Formula	Space group	Theory	Remark	Volume [Å³/atom]
rhombohedral In₂SeS	R3m	LDA	-	26.1
orthorhombic Fe₂SeTe	Pmmn	SevenNet-0 (machine-learned potential)	doubtful: it relaxed to a cell whose proportions differ from the given one's by over 8%	16.7
Zn2Hg2Se3Te	Pm	PBEsol	-	26.8
hexagonal ZrTe₂	P6₃/mmc	LDA	-	28.5